Crystal  Case  Theory  Remark  Energy change on reactant adsorption (adsorbed minus separated) [eV]  Reaction energy from separated reactants to separated products [eV]  Energy of the separated products relative to the separated reactants for the best site identified [eV]  Reaction energy ΔE from non-interacting reactants to adsorbed products, desorption not included [eV]  Energy of desorption of the volatile reaction product [eV]
α-cristobalite SiO2(101) with 4.9 single silanols per nm²  reaction O-Ge(OMe)3* + Te(SiMe3)2 → O-Ge(OMe)2(Te(SiMe3))* + SiMe3(OMe) (ligand swap with a co-reactant; following O-H* + Ge(OMe)4 → O-Ge(OMe)3* + MeOH; the grafted Ge is bonded to one O of the surface), 1.63 nm² cell  r2SCAN+rVV10  not checked against measurements  -0.82  -1.15  -1.23  -1.67  0.52